Calculated properties

the reaction CH3CHCH2* → CH2CHCH2* + H* on Si-terminated PtSi(011) (axes b < a < c) precovered with 15.8 Si per nm², 1.58 nm² cell
functional: r²SCAN+rVV10//rev-vdW-DF2
remark: the same calculation in rev-vdW-DF2 missed its lab check on clean surfaces' barriers; the surface itself rearranges; the barrier may be too high, as the path starts above the reactants' lowest state; the search may have missed a lower arrangement of the layer
E_TS − E_IS, with the adsorbed reactant as initial state: 2.12 eV

(0001)-oriented beta-Si3N4 with surface concentrations of 6.0 NH2/nm2 and 6.0 NH/nm2, reaction N-H* + SiH2Me2 → N-SiHMe2* + H2 (first ligand exchange), simulation box cross-sectional area: 1.50 nm2
functional: rev-vdW-DF2//r²SCAN+rVV10
remark: r2SCAN+rVV10 missed its lab check on barriers
reaction barrier with respect to the adsorbed initial state: 1.50 eV
ΔE‡ relative to separated reactants: 1.18 eV
back-reaction barrier from the surface-bound products: 1.92 eV
overall barrier height including desorption, max(E_j − E_i) over all states i and later states j: 1.50 eV

orthorhombic Hf0.5Zr0.5O2(100) on amorphous Al2O3, Al atom (bonded to 5 O at 1.81 to 1.96 Å; 3.4 Å from the defect's centre; 2.3 Å into the amorphous Al2O3 from the interface) at interstitial O (charge +2; spin moment 2 μB; 0.6 Å into the amorphous Al2O3 from the interface) in a stack
functional: HSE06 ΔSCF
remark: atoms' shifts narrowly missed their lab check; one small model of the interface; the alloy is an ordered stand-in; the mean of any spin-split line; a lower structure may be missing; the frozen core made Al's shifts 12% off in test molecules
ΔBE(Al 2p) vs. the interior mean of defect-free amorphous Al2O3: 0.94 eV

AlAs, aluminum–arsenic divacancy (V_{Al}–V_{As}), charge 0, atom: Al with 3 As at 2.39 to 2.41 Å, 3.0 Å from the defect
functional: r²SCAN ΔSCF
remark: such values missed their lab check, which had only other elements; one k-point can split like atoms by about 0.3 eV; less sure, as charge may have moved towards the hole
Al 2p core-level binding energy shift from the defect-free crystal: 0.66 eV
final-state contribution to the Al 2p core-level shift relative to the perfect crystal: -0.10 eV

reaction Al(Me-amd)(C2H5)* → Al(C2H5)* + Me-amd* on Al-terminated Ni2Al3(10-11), Me-amd: N,N'-dimethylacetamidinate
functional: RPBE//rev-vdW-DF2
remark: DFT didn't follow the whole path
E_TS − E_IS, with the adsorbed reactant as initial state: 0.84 eV

rutile SnO2(110) bearing terminal and bridging OH at 4.7 and 4.7 nm⁻² respectively, C atom (in CH4InO; bonded to 3 H and In) of the adsorbed product of the step O-InMe2* + H2O → O-InMe(OH)* + CH4 (earlier: InMe3 binds at O-H and loses Me as CH4), coverage 0.78 × 10¹⁴ cm⁻²
functional: r²SCAN ΔSCF on r²SCAN+rVV10 geometries
remark: not checked against measurements; the product may have lower forms
C 1s BE shift relative to C coordinated to 3 H and one In in trimethylindium (TMI) vapor: 0.47 eV
initial state contribution to the C 1s XPS shift relative to C bonded to 3 H and In in InMe3 vapour: 1.41 eV
ΔE_FS(C 1s) relative to C bonded to 3 H and In in gaseous InMe3: -0.94 eV

the reactant complex of the gas-phase insertion Pt(CH3)2(CO)2 + SiHCl → Pt(SiHClCH3)(CH3)(CO)2, singlet
functional: PW6B95-D3(BJ)//ωB97X-D3(BJ)
remark: not checked against measurements
enthalpy relative to the separated reactants at 298 K: -71.5 kJ mol⁻¹

(101) α-cristobalite SiO2 bearing 4.9 NH2 groups per nm², etch step (*O)3Si(NH2) + H2O(g) → (*O)2Si(NH2)(OH) + *OH (H2O breaking the Si-O back bond), simulation box with 1.63 nm² in-plane area
functional: HSE06-D3(BJ)//r²SCAN+rVV10 with a CCSD(T) cluster correction
remark: r2SCAN+rVV10 missed its lab check on barriers; the surface is metastable, as it has a lower form
activation energy E_a with respect to the adsorbed reactant state: 1.88 eV
E(TS) − E(separated reactants): 1.42 eV
reverse activation energy: 1.38 eV

Co on an Al site at the Σ7 (321)[-111] symmetric tilt grain boundary of CsCl-structured RuAl, one impurity atom per 1.00 nm²
functional: r2SCAN
remark: not checked against measurements; the host has moments that may be an artifact
Rice-Wang ΔW_sep per solute, most favorable free-surface site on either side of the fracture (< 0 embrittling): 0.15 eV
areal change in separation energy caused by the solute, for the most favorable site on either fracture surface: 0.02 J/m²
E(solute at its most stable site on either fracture surface) − E(solute substituted in bulk RuAl): -0.07 eV

CCHCHCHCO* → CHCHCHC* + CO* on Ir(100)
functional: r²SCAN+rVV10//rev-vdW-DF2
remark: not checked against measurements
energy of reaction with all species adsorbed separately: -1.19 eV

monoclinic Ga2O3, pair made of Mg incorporated on the Ga sublattice and a vacancy on the Ga sublattice (Mg_{Ga}–V_{Ga}), first Ga site 4-coordinate by O, mean 1.84 Å, second Ga site 4-coordinate by O, mean 1.84 Å, spin-only moments 1 μB (charge +1) and 2 μB (charge 0), charge 0 in a higher-lying local minimum
functional: HSE06
remark: the same atoms are lower as another defect; one charge is never the lowest (negative U); the pair isn't bound at some charges
mass-weighted structural difference ΔQ = (Σ m_i ΔR_i²)^½ between charge states +1 and 0: 3.77 amu^½ Å
maximum atomic displacement between charge states +1 and 0: 0.56 Å

amorphous indium-zinc oxide (1:2 In:Zn), O atom (neighbours In at 2.12 Å (which has 6 O), In at 2.18 Å (6 O), Zn at 2.20 Å (5 O), In at 2.28 Å (5 O)), melt-quench model no. 6, without defects, 1 eV smearing, energy calibration from the experimental ZnO peak position
functional: LAK with a full core hole on r²SCAN geometries
remark: such values missed their lab check; a learned potential made the glass
O K-edge onset energy (σ = 0.25 Mb): 531.21 eV
center of mass of the O K-edge XAS spectrum between 528 and 548 eV: 538.39 eV
O K-edge NEXAFS peak position (1st of 4): 532.7 eV
O K-edge NEXAFS peak energy (2nd peak out of 4): 535.9 eV
O K-edge XANES peak position (peak 3 of 4): 540.6 eV
O K-edge NEXAFS peak position (4th of 4): 545.9 eV